Simulation summary

| Crystal | System | Theory | Remark | Result |
|---|---|---|---|---|
| Ru (0001), bare | reaction [C6H6N]* + Ru(cymene)(chd) → [C6H6N]Ru(cymene)* + chd (Ru(cymene)(chd) = (1,3-cyclohexadiene)(p-cymene)ruthenium) at a full inhibitor layer of aniline (bound by aniline → C6H6N* + ½ H2; 1.9 per nm²), surface cell area 1.57 nm², p = 10 Pa | transition-state theory on rev-vdW-DF2//r2SCAN+rVV10 | not checked against measurements; from a constrained structure, not a true saddle; with estimated vibrations | log10 of the rate constant of the reaction from the adsorbed state in s⁻¹ (250 °C) -8.3 |
| W (110), bare | reaction MoF6 → MoF5* + F* at a full inhibitor layer of acetic acid (bound by AcOH → C2H3O2* + ½ H2; 7.4 per nm²), surface cell area 1.48 nm², p = 10 Pa | transition-state theory on rev-vdW-DF2//r2SCAN+rVV10 | not checked against measurements; a higher saddle may lie on the way; each molecule is taken to wait as the bound ion; the adsorbed precursor is ionized, so this holds only at about one per cell; the inhibitors move aside, over an unknown barrier; with estimated vibrations | log10 of the rate constant of the reaction from the adsorbed state in s⁻¹ (400 °C) -18.0 |
| a-SiO₂ slab with 4.1 surface OH per nm² | reaction O-[C3H9Si]* + HfCp2Me2 → O-Hf(C5H5)2Me* + [C3H9Si]Me (HfCp2Me2 = bis(cyclopentadienyl)dimethylhafnium) at a full inhibitor layer of (dimethylamino)trimethylsilane (bound by SiMe3(NMe2) + H* → SiC3H9* + C2H7N; 2.8 per nm²), less one molecule per cell,, surface cell area 1.45 nm², p = 10 Pa | transition-state theory on ωB97M-V//r2SCAN+rVV10 | not checked against measurements; an unconfirmed saddle; one patch of a glass that a learned potential made; the slab has a lower form; with estimated vibrations | log10 of the rate constant of the reaction from the adsorbed state in s⁻¹ (250 °C) -9.1 |
| amorphous Si3N4 with 4.3 NH2 and 4.3 NH per nm² | reaction Mo(CO)6 → MoC6O6(NH2)* (in which the surface's Si-N bond parts, with what it took from the surface in brackets) at a full inhibitor layer of HCOOH (bound by HCOOH + NH2* → CHO2* + NH3; 4.3 per nm²), 1.16 nm² cell, gas at 10 Pa | transition-state theory on ωB97M-V//r2SCAN+rVV10 | not checked against measurements; its edge-sharing tetrahedra may be unusually reactive; one patch of a glass that a learned potential made; the slab has a lower form; with estimated vibrations | log10 of the rate constant of the reaction from the adsorbed state in s⁻¹ (250 °C) -4.7 |
| amorphous HfO2 with 6.7 OH per nm² | reaction MoO2Cl2 → MoO2Cl* + Cl* at a full inhibitor layer of butylphosphonic acid (bound by BuPO3H2 + OH* → PC4H10O3* + H2O; 3.3 per nm²), less one molecule per cell,, 1.19 nm² cell, gas at 10 Pa | transition-state theory on optB88-vdW//r2SCAN+rVV10 | not checked against measurements; one patch of a glass that a learned potential made; with estimated vibrations | log10 of the rate constant of the reaction from the adsorbed state in s⁻¹ (400 °C) 10.2 |
| amorphous Al2O3 with 7.2 OH per nm² | reaction O-H* + MoCl5 → O-MoCl4* + HCl at a full inhibitor layer of ethanethiol (bound by EtSH + OH* → C2H5S* + H2O; 4.5 per nm²), 1.11 nm² cell, gas at 10 Pa | transition-state theory on optB88-vdW//r2SCAN+rVV10 | not checked against measurements; an unconfirmed saddle; one patch of a glass that a learned potential made; the slab has a lower form; with estimated vibrations | log10 of the rate constant of the reaction from the adsorbed state in s⁻¹ (400 °C) -3.3 |